Simulation summary

GaAlN2 in Cm, no. 8, -0.75% (100) biaxial strain
functional: PBEsol
average electron effective mass: 0.25 m_e

Cu2ZnY2S5 in Cm
functional: r2SCAN
average electron effective mass: 0.59 m_e